[r²SCAN on HSE06 geometries] monoclinic HfO2 [P21/c], Sn on Hf's site next to interstitial O, charge -1, spin 1/2, about C1 symmetry, nucleus: Hf with 8 O at 2.06 to 2.32 Å, 2.1 Å from the atom with the most spin (remark: this charge is never the stable one; the isotropic part lacks core polarization): ¹⁷⁷Hf Fermi contact hyperfine interaction = -25.2 MHz, ¹⁷⁷Hf anisotropic hyperfine parameter b (A∥ = a + 2b) = -0.59 MHz